Within optB86b-vdW on r²SCAN geometries, Rh interstitial migration in orthorhombic NiSi (Pnma, No. 62) (lattice parameters b < a < c) (remark: not checked against measurements) is found to have an activation energy for migration in the [010] direction of 2.68 eV, a migration energy in the (001) plane of 3.10 eV, an upper-bound activation energy for migration in three dimensions of 3.10 eV, a solution energy at the highest saddle point, relative to bulk Rh of 2.82 eV, a true interstitial energy above the ground-state configuration on a host lattice site of 1.59 eV and a migration barrier for purely interstitial diffusion, without occupying a host lattice site of 1.53 eV. An In atom (bonded to 6 O; 3.04 Å from the defect) at an O vacancy with one H 2.7 Å away (charge -1; as H on metal; the missing O was bonded to 1 In and 2 Ga; the metals nearest to the vacant site are Ga at 0.8 Å, In at 2.3 Å, Ga at 2.8 Å, Ga at 3.2 Å and Ga at 3.5 Å) in a-In-Ga-O (cation ratio In:Ga = 1:2) was studied in LAK on r²SCAN geometries (remark: such values missed their lab check, which had only other elements; a learned potential made the glass; metals trap two of the electrons, and in HSE06 such forms are almost never as stable as charge +1; the sign means little, as η is near 1), where its indium-115 quadrupolar coupling C_Q equals -286 MHz. Within CCSD(T)//ωB97X-D3(BJ), the gas-phase dissociative electron attachment e⁻ + PdCpF → PdCp⁻ (rearranged) + F (remark: not checked against measurements; a ground state's spin is unsure) is found to have a thermodynamic threshold energy at 0 K of 2.43 eV. Ir on the Ti site (Ir_Ti) in rutile TiO2 (net magnetization 3 μB (q = +2), 2 μB (q = +1)) was studied in DD-r²SCAN + one-dimensional multiphonon theory with HSE06 coupling (remark: depends on the cell's size; from an extrapolated curve; other routes probably dominate; such values missed their lab check badly, and real capture can be far faster), where its direct NMP electron capture cross section, 300 K, charge state +2 equals 1.8e-21 cm². Dissolved Be in ScAl (Pm-3m) (rich limits set by the pure elements or spontaneous vacancies, ignoring other compounds) was studied in RPBE on r²SCAN geometries (remark: the same calculation in r2SCAN missed its lab check; this route is in doubt), where its equilibrium activation energy Q for diffusion via Al vacancies in the Sc-rich limit, measured from its lowest-energy site equals 2.84 eV and its activation energy for Al-vacancy-mediated diffusion at equilibrium under Al-rich conditions, referenced to the most stable site equals 3.77 eV. An O atom (of a hydroxyl; neighbours Ga at 1.84 Å (which has 4 O), Zn at 1.89 Å (4 O); H at 0.987 Å; 0.99 Å from the defect) at interstitial H (charge +1; as a hydroxyl; nearest metals Zn at 2.4 Å, Ga at 2.5 Å, Ga at 2.8 Å, Ga at 2.8 Å and Ga at 2.9 Å) in a-Ga-Zn-O (cation ratio Ga:Zn = 2:1) (broadening = 1 eV, energy calibrated to expt. ZnO peak) was studied in r²SCAN with half a core hole (remark: such values missed their lab check; a learned potential made the glass; includes a lasting rearrangement of the glass), where its oxygen K-edge photoabsorption onset (defined by σ reaching 0.25 Mb) equals 534.46 eV, its intensity-weighted mean energy of the O K-edge absorption (528–548 eV) equals 540.82 eV and its photon energy at the only peak of the oxygen K-edge X-ray absorption spectrum equals 540.6 eV. Within harmonic transition-state theory on rev-vdW-DF2, the reaction Ti(CH3)Cl3* → Ti(CH2)Cl3* + H* on Al-terminated γ-TiAl(110) precovered with 3.7 CH3CH(CH2)CH3 per nm² (periodic surface cell of 1.37 square nanometres) (remark: this method missed its lab check on clean surfaces' barriers; the barrier may be too high, as the path starts above the reactants' lowest state; the surface itself rearranges; the layer rearranges into a higher form than its reference, and a lower one may exist; may include a further rebuilding of the surface; any barrier to entering the layer is left out; may be too fast, as any rise to the separated fragments isn't counted) is found to have a log10(reaction probability per collision from the gas) at 300 °C, site blocking by the layer ignored of -6.7. Interstitial Zn in zinc-blende InAs (F-43m) (charge +2, no free-carrier scattering, 1e20 defects/cm³) was studied in PBEsol (partly with r²SCAN force constants) + T-matrix and Boltzmann transport (remark: the same calculation in r2SCAN missed its lab check on dopants that give free carriers; the defect's scattering is probably a little low; the host's gap nearly or wholly closes in this functional), where its lattice thermal conductivity κL at 300 K for a boundary mean free path of 20 nm equals 2.40 W/m·K, its lattice thermal conductivity κL at 300 K for a boundary mean free path of 100 nm equals 4.44 W/m·K and its lattice thermal conductivity κL at 300 K for a boundary mean free path of 1000 nm equals 8.09 W/m·K. Within ωB97X-D3(BJ), gaseous IrH(acac)(SH)(CO) (acac: acetylacetonate) is found to have a total dipole moment of 5.52 D. Within PBEsol on HSE06 geometries, Fe on the Hf site (Fe_Hf) in zircon-type HfSiO4 (-2 charge state, S = 2, approximate D2d symmetry) is found to have a N↑ − N↓ summed over all Fe atoms of 3.66 electrons, a N↑ − N↓ summed over all Hf atoms of 0.01 electrons, a N↑ − N↓ summed over all O atoms of 0.32 electrons and a N↑ − N↓ summed over all Si atoms of 0.02 electrons. An N atom (in C12H30N4W; bonded to C and W, and to Ta of the surface; one of 2 alike) of reacted W(NtBu)2(NMe2)2 (split into C10H24N3W (on N and Ta) and C2H6N (on Ta)) on clean c-TaN(100) with a distorted structure (adsorbed at a surface density of 0.65 × 10¹⁴ per cm²) was studied in r²SCAN ΔSCF on r²SCAN+rVV10 geometries (remark: not checked against measurements; the thin slab distorts; the surface is metastable, as it has a lower form; the slab is probably too thin, so it may be 0.4 eV off; other products may be lower), where its core-level N 1s binding-energy shift (relative to N bonded to C and W in gaseous W(NtBu)2(NMe2)2, after adding the adsorbate-free surface's work function) equals -1.11 eV, its initial-state part of the N 1s shift (relative to N bonded to C and W in gaseous W(NtBu)2(NMe2)2, after adding the adsorbate-free surface's work function) equals 0.83 eV and its final-state (screening) part of the N 1s shift (relative to N bonded to C and W in gaseous W(NtBu)2(NMe2)2, after adding the adsorbate-free surface's work function) equals -1.94 eV. Within HSE06, Sc on Zr's site next to interstitial H in monoclinic ZrO2 (P21/c) (charge +1, spin 1/2, about C1 symmetry, nucleus: O with 1 H at 1.85 Å, 2 Zr at 2.07 to 2.20 Å and 1 Sc at 2.11 Å, 2.68 Å from the atom with the most spin) (remark: a lower, rearranged state exists) is found to have a smallest-magnitude principal value of the ¹⁷O hyperfine tensor of -2.24 MHz, a ¹⁷O A-tensor eigenvalue of intermediate magnitude of -2.75 MHz, a ¹⁷O principal hyperfine coupling constant (largest in magnitude) of -40.3 MHz and an A_iso^core(¹⁷O) of 10.7 MHz.